Relaxed structures from a DFT study of an O vacancy near the interface of amorphous SiO2 on β-Ga2O3(-201)

They can include metastable forms and reference structures, such as a clean host or a free molecule. Learned potentials proposed many of the starting structures, and made any amorphous part.

A periodic cell (Ga60O155Si33, charge +2), relaxed in HSE06:
248
Lattice="10.5862 0 0 0.3246 10.5813 0 0 0 27.0751" pbc="T T T"
Ga 7.997 0.613 0.359
Ga 4.095 6.853 0.363
Ga 10.274 2.906 0.629
Ga 1.763 4.778 0.684
O 9.781 1.129 0.825
O 3.51 5.181 0.875
O 5.826 7.194 0.929
O 8.053 9.419 0.89
O 8.97 6.523 1.004
O 1.427 3.051 1.129
O 2.053 0.349 1.218
O 10.751 8.905 1.249
Ga 6.385 8.86 1.311
O 6.948 1.652 1.404
O 3.027 8.026 1.399
O 4.115 2.397 1.482
O 6.298 4.492 1.465
O 5.139 10.125 1.516
O 9.081 3.862 1.573
O 0.839 5.995 1.68
Ga 4.563 4.102 2.213
Ga 0.157 0.107 2.259
Ga 5.32 1.229 2.313
Ga 7.446 3.247 2.277
Ga 6.589 6.119 2.328
Ga 9.036 8.505 2.273
Ga 2.477 2.118 2.407
Ga 1.464 7.57 2.417
Ga 3.523 9.633 2.403
Ga 9.694 5.478 2.494
O 7.213 8.034 2.973
O 0.786 1.545 3.31
O 1.701 9.335 3.319
O 9.532 10.089 3.256
O 3.483 0.757 3.45
O 5.791 2.887 3.446
O 2.985 3.693 3.409
O 7.97 5.354 3.439
O 5.085 5.698 3.388
O 10.044 7.312 3.391
O 6.361 0.133 3.637
O 8.522 2.311 3.664
O 10.706 4.413 3.732
O 4.534 8.568 3.675
O 2.31 6.564 3.789
Ga 8.032 0.632 4.149
Ga 10.226 2.71 4.173
Ga 1.838 4.841 4.2
Ga 4.041 6.897 4.229
Ga 6.196 9.071 4.231
Ga 5.623 3.077 5.243
Ga 1.559 9.428 5.197
Ga 3.442 0.935 5.283
Ga 7.8 5.222 5.268
Ga 9.954 7.317 5.25
O 3.222 9.852 5.845
O 5.112 1.418 5.881
O 7.296 3.565 5.877
O 9.473 5.664 5.899
O 1.03 7.79 5.852
O 0.083 0.03 6.025
O 7.911 0.717 6.043
O 6.615 6.406 6.027
O 8.759 8.504 5.991
O 2.293 2.131 6.082
O 10.115 2.812 6.062
O 4.479 4.246 6.084
O 1.692 4.918 6.076
O 3.87 7.038 6.083
O 6.043 9.172 6.062
Ga 0.728 1.558 7.047
Ga 8.33 2.459 7.046
Ga 2.096 6.678 7.031
Ga 9.417 10.033 6.999
Ga 6.12 0.36 7.101
Ga 2.923 3.667 7.064
Ga 10.533 4.55 7.078
Ga 5.079 5.798 7.055
Ga 7.226 7.924 7.057
Ga 4.251 8.807 7.078
O 9.516 1.22 8.076
O 1.136 3.311 8.126
O 3.287 5.417 8.058
O 0.566 6.088 8.121
O 5.47 7.571 8.062
O 2.701 8.202 8.096
O 7.64 9.668 8.062
O 4.873 10.358 8.096
O 6.807 1.877 8.174
O 8.977 3.948 8.163
O 1.705 0.513 8.348
O 6.104 4.755 8.347
O 8.256 6.84 8.309
O 10.406 8.975 8.284
O 3.934 2.633 8.394
Ga 9.958 7.28 8.803
Ga 1.53 9.398 8.825
Ga 3.404 0.947 8.946
Ga 5.625 3.077 8.914
Ga 7.805 5.159 8.866
Ga 9.369 1.327 9.89
Ga 3.101 5.546 9.865
Ga 5.277 7.736 9.891
Ga 7.472 9.755 9.902
Ga 1.031 3.394 9.97
O 4.773 6.041 10.395
O 6.993 8.067 10.451
O 9.132 10.285 10.473
O 0.381 1.817 10.62
O 2.671 3.913 10.603
O 4.195 8.963 10.648
O 5.968 0.288 10.732
O 2.07 6.792 10.731
O 9.822 7.303 10.688
O 1.317 9.438 10.682
O 3.155 1.169 10.775
O 5.69 3.264 10.828
O 10.437 4.612 10.8
O 7.708 5.181 10.784
O 8.289 2.32 11.287
Ga 5.648 5.006 11.63
Ga 0.536 6.219 11.592
Ga 10.236 9.175 11.617
Ga 7.978 7.006 11.66
Ga 2.708 8.413 11.686
Ga 6.44 1.705 11.802
Ga 8.958 4.15 11.813
Ga 1.502 0.706 11.889
Ga 4.676 10.423 11.944
Ga 3.567 2.777 11.983
O 8.685 8.61 12.496
O 6.358 6.379 12.633
O 10.403 0.172 12.661
O 4.833 1.583 12.722
O 2.958 10.018 12.674
O 4.233 4.416 12.823
O 0.743 7.843 12.812
Ga 9.135 1.411 12.898
O 1.955 2.31 12.911
O 1.378 5.132 12.91
O 3.691 7.312 12.912
O 8.886 5.843 13.035
O 5.736 9.331 13.164
O 7.493 0.746 13.322
O 9.674 3.134 13.29
Ga 3.042 5.721 13.325
Ga 7.501 9.491 13.536
Ga 0.857 3.527 13.713
Ga 5.406 7.594 13.714
Si 0.649 7.821 14.446
Si 8.467 6.531 14.51
O 7.405 7.772 14.533
O 1.773 6.736 14.952
O 9.857 7.197 15.033
O 0.936 9.313 14.97
O 0.89 4.147 15.417
O 4.782 7.246 15.373
O 7.947 5.29 15.501
O 9.312 0.386 15.655
O 7.723 2.582 15.792
Si 1.596 5.461 15.99
O 3.194 5.159 16.11
Si 0.563 10.415 16.085
O 1.209 1.135 16.258
O 5.664 4.122 16.274
Si 7.264 4.057 16.265
Si 8.151 1.16 16.49
O 3.363 2.713 16.651
Si 4.796 8.002 16.753
O 6.874 0.267 16.899
Si 4.144 4.099 16.872
O 3.86 9.346 16.864
O 6.33 8.427 17.148
O 0.802 6.01 17.261
Si 2.122 1.942 17.357
O 0.559 9.59 17.45
O 8.892 1.612 17.849
O 7.832 4.084 17.95
O 4.181 7.104 17.975
Si 6.712 9.724 18.017
O 2.88 0.939 18.337
O 1.244 2.914 18.32
Si 3.758 10.022 18.347
O 4.284 4.528 18.433
O 9.075 6.247 18.629
Si 10.714 6.268 18.694
O 6.369 6.135 18.791
O 5.33 10.085 18.832
Si 8.363 2.689 18.889
Si 4.745 5.995 18.979
Si 0.963 9.201 18.962
O 7.963 9.472 19.02
Si 7.766 5.461 19.07
O 2.563 9.288 19.191
O 0.559 7.679 19.265
O 6.977 2.265 19.567
Si 0.615 3.503 19.699
O 0.643 5.11 19.665
O 9.625 3.083 19.76
O 10.523 10.122 19.829
Si 8.976 9.806 20.258
O 7.766 4.812 20.515
O 4.269 6.217 20.483
O 8.072 0.511 21.024
Si 6.865 1.563 21.061
O 1.307 3.081 21.063
O 5.432 0.875 21.26
O 9.062 8.588 21.309
O 3.266 10.294 21.712
Si 7.202 4.349 21.998
Si 4.322 5.668 22.021
O 3.485 2.313 22.123
O 7.239 2.737 22.097
O 5.658 4.759 22.118
Si 4.075 0.829 22.154
Si 2.286 3.354 22.33
O 2.972 4.818 22.308
O 0.848 8.818 22.535
Si 9.792 8.693 22.766
Si 2.132 9.796 22.827
O 8.205 5.015 23.045
O 4.468 6.888 23.046
O 1.172 0.609 23.3
O 9.237 10.05 23.467
O 9.281 7.384 23.561
O 4.516 0.532 23.674
O 1.441 3.115 23.708
O 3.045 9.21 24.016
Si 8.245 6.248 24.107
O 6.719 6.666 24.309
Si 0.891 1.744 24.39
Si 5.213 7.212 24.471
Si 4.374 9.923 24.649
O 9.896 1.629 24.714
O 5.504 8.8 24.7
Si 8.974 0.27 24.872
O 8.757 5.745 25.531
O 7.662 0.744 25.647
O 4.274 6.7 25.651
O 1.62 1.453 25.818
O 9.915 9.716 25.872
O 4.044 10.525 26.112
O 10.798 7.245 26.276
O 1.781 9.395 26.325
Si 2.223 0.194 26.661
O 10.725 4.637 26.697
Si 9.789 6.033 26.722
Si 0.348 8.793 26.672

A periodic cell (Ga60O155Si33, charge +1, net moment 1 μB), relaxed in HSE06:
248
Lattice="10.5862 0 0 0.3246 10.5813 0 0 0 27.0751" pbc="T T T"
Ga 7.993 0.596 0.354
Ga 4.091 6.84 0.376
Ga 10.269 2.894 0.626
Ga 1.763 4.763 0.682
O 9.775 1.118 0.815
O 3.508 5.162 0.869
O 5.824 7.18 0.927
O 8.047 9.401 0.873
O 8.977 6.529 0.999
O 1.421 3.038 1.124
O 2.045 0.342 1.215
O 10.754 8.899 1.236
Ga 6.381 8.847 1.315
O 6.935 1.639 1.382
O 3.017 8.014 1.393
O 4.106 2.378 1.472
O 9.067 3.861 1.544
O 6.294 4.476 1.453
O 5.128 10.109 1.501
O 0.831 5.989 1.658
Ga 4.56 4.081 2.208
Ga 0.152 0.092 2.254
Ga 5.314 1.211 2.305
Ga 7.441 3.229 2.264
Ga 6.586 6.101 2.323
Ga 9.035 8.479 2.252
Ga 2.47 2.1 2.405
Ga 1.454 7.555 2.42
Ga 3.518 9.617 2.405
Ga 9.69 5.464 2.489
O 7.215 8.015 2.962
O 9.525 10.068 3.232
O 0.78 1.53 3.299
O 1.698 9.319 3.313
O 3.476 0.737 3.445
O 5.785 2.866 3.428
O 2.98 3.674 3.399
O 7.969 5.339 3.426
O 5.079 5.679 3.372
O 10.049 7.297 3.378
O 6.363 0.105 3.609
O 8.526 2.284 3.628
O 10.708 4.385 3.702
O 4.542 8.543 3.654
O 2.311 6.535 3.766
Ga 8.031 0.61 4.137
Ga 10.22 2.689 4.173
Ga 1.832 4.819 4.196
Ga 4.038 6.878 4.221
Ga 6.2 9.05 4.229
Ga 5.614 3.057 5.23
Ga 9.942 7.31 5.244
Ga 1.548 9.415 5.197
Ga 3.425 0.913 5.284
Ga 7.797 5.209 5.263
O 5.103 1.393 5.849
O 7.294 3.544 5.837
O 1.03 7.763 5.824
O 3.219 9.822 5.832
O 9.479 5.646 5.872
O 0.07 0.022 5.997
O 7.909 0.699 6.016
O 10.1 2.795 6.047
O 4.459 4.231 6.045
O 6.606 6.404 5.99
O 8.741 8.502 5.951
O 2.264 2.111 6.063
O 1.675 4.898 6.064
O 3.86 7.019 6.065
O 6.031 9.155 6.05
Ga 8.321 2.443 7.037
Ga 2.903 3.643 7.043
Ga 5.076 5.782 7.026
Ga 2.083 6.658 7.018
Ga 9.406 10.02 6.991
Ga 6.111 0.337 7.085
Ga 0.704 1.542 7.059
Ga 10.516 4.534 7.084
Ga 7.219 7.915 7.051
Ga 4.243 8.784 7.085
O 3.279 5.393 8.022
O 5.457 7.543 8.049
O 7.633 9.654 8.042
O 9.511 1.197 8.063
O 6.79 1.857 8.108
O 1.097 3.297 8.129
O 8.95 3.95 8.124
O 0.568 6.069 8.129
O 2.698 8.158 8.094
O 4.861 10.345 8.077
O 10.425 8.932 8.214
O 1.706 0.468 8.315
O 3.916 2.614 8.341
O 6.099 4.733 8.284
O 8.269 6.826 8.252
Ga 9.951 7.269 8.807
Ga 1.527 9.364 8.818
Ga 3.39 0.936 8.931
Ga 5.617 3.051 8.859
Ga 7.787 5.162 8.852
Ga 3.117 5.46 9.818
Ga 9.393 1.248 9.903
Ga 5.258 7.68 9.898
Ga 7.48 9.727 9.905
Ga 0.929 3.399 9.998
O 4.77 5.977 10.401
O 6.982 8.033 10.393
O 9.195 10.159 10.373
O 0.443 1.732 10.561
O 2.609 3.868 10.573
O 4.18 8.92 10.643
O 5.683 3.192 10.726
O 7.656 5.238 10.732
O 9.829 7.273 10.678
O 1.323 9.288 10.655
O 6.011 0.261 10.766
O 3.19 1.143 10.751
O 10.304 4.529 10.885
O 2.134 6.561 10.968
O 8.342 2.174 11.246
Ga 5.785 4.923 11.606
Ga 10.235 9.124 11.624
Ga 0.38 6.145 11.688
Ga 7.923 7.013 11.67
Ga 2.698 8.433 11.729
Ga 6.474 1.732 11.818
Ga 1.502 0.742 11.913
Ga 3.601 2.73 11.929
Ga 4.702 10.409 11.928
Ga 8.767 4.07 11.955
O 8.626 8.623 12.451
O 10.404 0.14 12.612
O 6.319 6.404 12.621
O 4.851 1.562 12.711
O 4.24 4.388 12.661
Ga 2.99 5.699 12.701
O 2.957 10.049 12.657
O 0.707 7.851 12.842
O 1.984 2.319 12.895
Ga 9.135 1.364 12.951
O 1.294 5.136 12.991
O 3.624 7.337 12.975
O 8.912 5.926 13.05
O 5.695 9.303 13.163
O 7.497 0.71 13.393
O 9.719 3.048 13.369
Ga 7.46 9.475 13.547
Ga 5.342 7.564 13.733
Ga 0.886 3.503 13.769
Si 8.471 6.601 14.526
O 7.374 7.802 14.546
Si 0.648 7.874 14.487
O 0.943 9.394 14.959
O 1.723 6.83 15.066
O 9.819 7.321 15.065
O 4.806 7.262 15.426
O 0.995 4.137 15.461
O 7.974 5.352 15.524
O 9.343 0.47 15.665
O 7.712 2.646 15.821
Si 1.612 5.513 16.01
Si 0.592 10.487 16.081
O 1.246 1.202 16.254
Si 7.266 4.128 16.271
O 5.671 4.22 16.309
O 3.179 5.274 16.323
Si 8.167 1.226 16.492
O 3.411 2.785 16.689
Si 4.813 8.038 16.783
O 6.902 0.318 16.912
Si 4.161 4.185 16.943
O 3.878 9.387 16.878
O 6.348 8.476 17.17
O 0.703 5.965 17.265
Si 2.151 2.015 17.356
O 0.588 9.669 17.453
O 8.909 1.677 17.856
O 7.836 4.15 17.98
O 4.215 7.176 18.044
Si 6.731 9.777 18.021
O 2.893 0.993 18.335
O 1.268 2.965 18.341
Si 3.777 10.08 18.349
O 4.372 4.565 18.515
O 9.084 6.307 18.726
Si 10.724 6.299 18.712
O 5.35 10.153 18.836
Si 8.379 2.751 18.895
O 6.397 6.229 18.874
Si 4.775 6.056 19.033
Si 0.989 9.249 18.955
O 7.979 9.518 19.029
Si 7.775 5.507 19.116
O 0.607 7.719 19.237
O 2.585 9.351 19.206
O 7.006 2.294 19.584
Si 0.636 3.556 19.711
O 0.672 5.164 19.712
O 9.643 3.14 19.771
O 10.541 10.148 19.841
Si 8.994 9.833 20.261
O 7.757 4.818 20.545
O 4.275 6.266 20.535
O 8.084 0.526 21.049
Si 6.882 1.584 21.067
O 1.322 3.109 21.076
O 5.441 0.907 21.26
O 9.081 8.603 21.303
O 3.279 10.32 21.721
Si 7.198 4.357 22.022
O 7.238 2.746 22.123
Si 4.326 5.691 22.055
Si 4.092 0.85 22.161
O 3.492 2.332 22.16
O 5.656 4.772 22.159
Si 2.291 3.375 22.346
O 2.978 4.838 22.346
O 0.866 8.828 22.54
Si 9.808 8.699 22.758
Si 2.145 9.812 22.828
O 8.205 5.02 23.069
O 4.477 6.911 23.079
O 1.176 0.62 23.306
O 9.247 10.051 23.463
O 9.297 7.389 23.555
O 4.549 0.532 23.673
O 1.434 3.129 23.72
O 3.06 9.229 24.016
Si 8.258 6.262 24.114
O 6.736 6.697 24.325
Si 0.884 1.755 24.392
Si 5.225 7.225 24.5
O 9.889 1.634 24.71
O 5.506 8.811 24.748
Si 4.385 9.941 24.657
Si 8.977 0.268 24.868
O 8.769 5.757 25.537
O 7.661 0.731 25.64
O 4.284 6.689 25.665
O 1.604 1.462 25.824
O 9.926 9.713 25.863
O 4.041 10.563 26.107
O 0.229 7.243 26.267
O 1.792 9.398 26.314
Si 2.218 0.204 26.66
O 0.146 4.63 26.685
Si 9.807 6.033 26.726
Si 0.361 8.791 26.663

A periodic cell (Ga60O155Si33), relaxed in HSE06:
248
Lattice="10.5862 0 0 0.3246 10.5813 0 0 0 27.0751" pbc="T T T"
Ga 4.101 6.855 0.314
Ga 7.992 0.615 0.38
Ga 10.259 2.916 0.666
Ga 1.752 4.787 0.701
O 3.504 5.189 0.847
O 9.775 1.136 0.851
O 5.818 7.198 0.924
O 8.043 9.422 0.914
O 1.425 3.05 1.123
O 8.966 6.554 1.058
O 2.066 0.343 1.223
Ga 6.375 8.86 1.341
O 10.757 8.907 1.276
O 6.939 1.661 1.419
O 3.035 8.021 1.393
O 4.114 2.401 1.496
O 6.288 4.496 1.48
O 5.135 10.132 1.542
O 9.065 3.882 1.595
O 0.829 6.003 1.698
Ga 4.552 4.11 2.225
Ga 0.148 0.1 2.286
Ga 5.316 1.235 2.348
Ga 7.436 3.253 2.312
Ga 6.576 6.124 2.345
Ga 9.031 8.487 2.289
Ga 2.472 2.118 2.415
Ga 1.482 7.567 2.435
Ga 3.521 9.631 2.426
Ga 9.686 5.488 2.547
O 7.197 8.027 2.987
O 0.782 1.549 3.311
O 1.704 9.332 3.338
O 9.523 10.079 3.27
O 2.971 3.705 3.401
O 5.069 5.702 3.393
O 10.031 7.308 3.425
O 3.476 0.765 3.471
O 5.781 2.891 3.47
O 7.949 5.346 3.462
O 6.365 0.121 3.648
O 8.53 2.296 3.665
O 10.715 4.4 3.739
O 4.535 8.558 3.685
O 2.317 6.554 3.796
Ga 8.031 0.625 4.18
Ga 10.224 2.704 4.206
Ga 1.839 4.839 4.242
Ga 4.039 6.894 4.271
Ga 6.189 9.069 4.267
Ga 1.546 9.431 5.234
Ga 3.418 0.945 5.316
Ga 5.6 3.088 5.278
Ga 7.776 5.237 5.303
Ga 9.937 7.332 5.293
O 5.099 1.415 5.883
O 7.288 3.564 5.872
O 9.466 5.661 5.894
O 1.03 7.781 5.857
O 3.22 9.848 5.851
O 0.062 0.045 6.025
O 6.586 6.423 6.038
O 8.732 8.522 6.003
O 7.898 0.727 6.057
O 2.269 2.147 6.099
O 10.102 2.819 6.077
O 4.446 4.259 6.097
O 1.685 4.923 6.104
O 3.852 7.036 6.113
O 6.02 9.174 6.088
Ga 9.395 10.05 7.04
Ga 6.097 0.373 7.134
Ga 0.704 1.568 7.089
Ga 8.307 2.469 7.078
Ga 2.901 3.677 7.125
Ga 10.514 4.556 7.108
Ga 5.054 5.801 7.106
Ga 2.084 6.678 7.087
Ga 7.202 7.937 7.103
Ga 4.233 8.813 7.125
O 9.5 1.234 8.094
O 3.272 5.424 8.123
O 0.537 6.096 8.121
O 5.445 7.564 8.097
O 2.679 8.215 8.108
O 7.614 9.69 8.082
O 4.851 10.37 8.117
O 6.778 1.893 8.172
O 1.109 3.325 8.159
O 8.954 3.964 8.161
O 1.703 0.5 8.335
O 6.1 4.736 8.331
O 8.254 6.835 8.294
O 10.412 8.967 8.26
O 3.927 2.626 8.398
Ga 9.945 7.291 8.833
Ga 7.783 5.165 8.896
Ga 1.514 9.404 8.868
Ga 3.379 0.957 8.982
Ga 5.607 3.08 8.975
Ga 9.349 1.348 9.936
Ga 7.432 9.817 9.947
Ga 0.973 3.423 10.03
Ga 3.117 5.535 9.972
Ga 5.267 7.687 9.956
O 6.989 8.096 10.408
O 9.144 10.263 10.414
O 4.811 5.983 10.459
O 0.408 1.787 10.588
O 2.643 3.885 10.618
O 9.829 7.315 10.686
O 4.178 8.921 10.691
O 1.313 9.429 10.703
O 5.963 0.36 10.795
O 3.137 1.149 10.796
O 5.659 3.257 10.844
O 7.685 5.213 10.771
O 2.031 6.783 10.765
O 10.391 4.593 10.914
O 8.306 2.309 11.277
Ga 7.985 7.042 11.606
Ga 10.219 9.184 11.613
Ga 0.51 6.199 11.698
Ga 5.7 4.953 11.784
Ga 2.695 8.368 11.757
Ga 1.479 0.703 11.913
Ga 6.413 1.8 11.945
Ga 8.827 4.162 11.937
Ga 3.528 2.802 12.035
Ga 4.65 10.445 11.958
O 8.645 8.652 12.457
O 10.366 0.188 12.641
O 6.37 6.465 12.62
O 2.93 10.005 12.693
O 4.758 1.586 12.77
O 4.197 4.42 12.84
O 0.692 7.865 12.837
Ga 9.108 1.427 12.944
O 1.917 2.313 12.936
O 8.963 5.946 12.936
O 1.428 5.163 13.018
O 3.657 7.271 13.004
O 5.696 9.367 13.17
O 7.469 0.738 13.319
O 9.679 3.124 13.328
Ga 7.472 9.505 13.535
Ga 3.097 5.685 13.628
Ga 0.835 3.553 13.744
Ga 5.39 7.632 13.727
Si 8.385 6.546 14.421
O 7.367 7.837 14.508
Si 0.529 7.882 14.47
Si 6.935 3.834 14.727
O 9.749 7.215 15.032
O 0.823 9.382 14.952
O 1.639 6.865 15.069
O 7.761 5.24 15.152
O 0.724 4.198 15.449
O 4.807 7.257 15.405
O 7.623 2.545 15.537
O 5.478 3.964 15.548
O 9.221 0.393 15.635
O 3.121 5.157 15.649
Si 1.484 5.5 15.958
Si 0.446 10.44 16.108
O 1.111 1.138 16.31
Si 8.066 1.277 16.406
O 3.181 2.804 16.439
Si 4.156 4.088 16.423
Si 4.835 8.038 16.772
O 3.885 9.375 16.847
O 6.827 0.351 16.911
O 6.358 8.486 17.158
Si 2.081 2.002 17.309
O 0.924 5.936 17.379
O 0.48 9.545 17.44
O 8.869 1.712 17.731
O 4.423 4.579 17.952
O 4.23 7.146 18.001
Si 6.72 9.798 18.017
O 2.996 1.054 18.215
O 8.076 4.141 18.199
O 1.256 2.935 18.349
Si 3.781 10.111 18.297
O 9.111 6.428 18.706
Si 4.838 5.906 18.817
O 6.44 6.111 18.815
Si 10.73 6.271 18.759
O 5.33 10.13 18.839
Si 8.415 2.725 18.879
Si 0.966 9.203 18.941
O 7.957 9.533 19.039
Si 7.871 5.463 19.106
O 2.553 9.446 19.145
O 0.725 7.656 19.298
O 7.044 2.204 19.578
Si 0.582 3.446 19.739
O 0.503 5.057 19.741
O 10.523 10.092 19.837
O 9.679 2.829 19.875
O 4.281 5.902 20.337
Si 8.977 9.802 20.275
O 7.873 4.986 20.651
O 8.093 0.463 21.121
Si 6.928 1.562 21.069
O 1.369 3.074 21.075
O 5.483 0.88 21.306
O 9.077 8.567 21.319
O 3.305 10.285 21.73
Si 4.375 5.595 21.94
Si 7.28 4.36 22.026
O 7.308 2.743 22.097
Si 4.118 0.826 22.169
O 3.521 2.305 22.151
O 5.717 4.728 22.17
Si 2.321 3.346 22.341
O 3.016 4.802 22.349
O 0.868 8.803 22.539
Si 9.809 8.666 22.767
Si 2.149 9.788 22.817
O 4.503 6.878 22.924
O 8.246 4.932 23.177
O 1.179 0.598 23.288
O 9.269 10.011 23.509
O 9.31 7.354 23.573
O 4.511 0.539 23.709
O 1.47 3.101 23.725
O 3.04 9.2 24.025
Si 8.258 6.234 24.133
O 6.725 6.663 24.259
Si 0.922 1.725 24.391
Si 5.212 7.195 24.378
O 5.511 8.78 24.625
Si 4.38 9.901 24.643
O 9.932 1.606 24.744
Si 8.993 0.257 24.894
O 8.711 5.813 25.608
O 4.284 6.701 25.588
O 7.68 0.748 25.662
O 1.675 1.422 25.806
O 9.912 9.717 25.924
O 4.07 10.456 26.133
O 10.803 7.245 26.314
O 1.786 9.38 26.338
Si 2.25 0.168 26.671
O 10.7 4.65 26.725
Si 0.355 8.792 26.703
Si 9.777 6.053 26.772
